DFT results

monoclinic ZrO2, defect pair of a Sr dopant on a Zr site and a N dopant on an O site, charge +2, spin 1/2, on the O site with 3 Zr at a mean 2.09 Å, about C1 symmetry, nucleus: Zr with 7 O at 2.01 to 2.32 Å and 1 N at 2.63 Å, 2.63 Å from the atom with the most spin by DD-PBE0 on HSE06 geometries => quadrupole coupling eQVzz/h of ⁹¹Zr 54.3 MHz, net spin on the atom (in its Voronoi cell) 0.000 electrons
zircon-type ZrSiO4, defect pair of a F dopant on an O site and an Al dopant on a Si site, charge -1, spin 1/2, about Cs symmetry, nucleus: Zr with 7 O at 2.16 to 2.34 Å and 1 F at 2.25 Å, with the most spin by DD-PBE0 on HSE06 geometries (remark: not checked against measurements) => quadrupole coupling eQVzz/h of ⁹¹Zr -53.8 MHz
HfZrO4 [Pc], La on Zr's site next to a vacancy of O, polar orthorhombic phase, Hf and Zr in alternate (001) planes, charge 0, spin 1/2, on the O site with 1 Hf and 2 Zr at a mean 2.11 Å, about C1 symmetry, nucleus: Zr with 6 O at 2.02 to 2.24 Å, 3.58 Å from the atom with the most spin by r²SCAN on HSE06 geometries => quadrupole coupling eQVzz/h of ⁹¹Zr -32.0 MHz, net spin on the atom (in its Voronoi cell) 0.190 electrons
wurtzite AlN [P6_3mc], defect pair of a Zr dopant on an Al site and a Zr dopant on an Al site, charge -1, spin 1/2, about Cs symmetry, nucleus: Zr with 5 N at 2.10 to 2.79 Å, part of the defect, 2.79 Å from the atom with the most spin by HSE06 (remark: not checked against measurements) => quadrupole coupling eQVzz/h of ⁹¹Zr -27.6 MHz, field-gradient asymmetry η 0.64